Computed values

According to DFT-r2SCAN, BiAlTeO₆ in P312 has a compression modulus of 156 GPa.
At the r2SCAN+rVV10 level, NaZnSnPS in R3m shows an E_form of -0.65 eV/atom.
According to r2SCAN+rVV10, Ag₃Br₄ in R3̄m has an atomic volume of 25.0 Å3/atom.
At the DFT-r2SCAN level, the (101) surface of YNiGa in Pnma (no spin) shows a WF of 2.98 eV.
According to G0W0 from r2SCAN, K₂(NO₂)(NO₃) in P1 (gap: G0W0) has a calculated G0W0 direct quasiparticle gap of 7.36 eV.
According to DFT-HSE06, Pb₂AlNbO₆ in Fm3̄m has a calculated minimum direct band gap of 3.74 eV and a calculated SOC-corrected band gap of 3.36 eV.
At the DFT-r2SCAN level, the (401̄) surface plane of Mg₃Sc₂GeS₄ in Cm shows a surface energy of 0.55 J/m^2.
According to DFT-HSE06, BaSr₃B₈S₁₆ in P222 has a calculated SOC-corrected band gap of 3.40 eV.
According to r2SCAN+U, V₂Mo₃O₁₂ in P2₁2₁2 has a largest atomic magnetic moment of 1.42 μB, a Js of 0.00 T and a FM stabilisation energy against the most favourable competing order of -8 meV per magnetic atom.
At the DFT-r2SCAN level, SrLaAlGeO₆ in F4̄3m shows a calculated band gap of 4.15 eV.
At the r2SCAN+rVV10 level, ZnAl8As6Se4 in C222 shows a compression modulus of 63 GPa.
At the DFT-r2SCAN level, ThCu₂In in Fm3̄m (face: (1 0 0)) shows an average surface energy of the equilibrium crystal shape of 1.30 J/m^2, a particle flatness (Wulff model) of 1, an elongation of the crystal's equilibrium form of 1, a sphericity of the Wulff shape of 0.98, a formation energy of a 5 nm nanoparticle of -0.074 eV/atom and a {100} Wulff area fraction of 1 %.
According to DFT-r2SCAN, AgTcO₃ in F4̄3m has an atomic volume of 13.1 Å3/atom.
According to r2SCAN+rVV10, C₁₂F₁₀ in Fdd2 has a magnetic moment of 0.00 μ_B/atom.
At the r2SCAN+rVV10 level, the (100) surface plane of α-LaS₂ shows a surface energy of 0.74 J/m^2.
According to DFT-r2SCAN, the (10-10) surface of ScPd3 in P63/mmc has a surface energy of 1.63 J/m^2.
At the vdW-DF3-opt2 level, TlSbO3 in R-3 shows a magnetic moment of 0.00 μ_B/atom.
At the DFT-r2SCAN level, the (100) surface of Ni5Zn6Ga2 in I-43m (no spin) shows a WF of 4.56 eV.
At the DFT-r2SCAN level, the (100) surface of ScHf5N4 in C2/m shows a surface energy of 1.74 J/m^2.
According to r2SCAN+rVV10, the (001) surface plane of NiB₃₆N₃₆ in C2/m (no spin) has a surface energy of 0.21 J/m^2.
At the DFT-r2SCAN level, SrTiN₂ in P4/nmm shows an atomic volume of 14.5 Å3/atom.
According to DFT-r2SCAN, Ta₂Nb₂W₃As₂ in I4/mmm has an E_form of -0.30 eV/atom.
According to r2SCAN+rVV10, the (101) surface of Ca2InThTe4 in I4/mmm has a surface energy of 0.57 J/m^2.
According to r2SCAN+rVV10, Cs₃BiS₄ in Pnma has a volumetric mass density of 4.17 g/cm^3, a ΔE vs. competing phases of 80 meV atom⁻¹ and a crystal binding energy relative to isolated atoms of 3.13 eV/atom.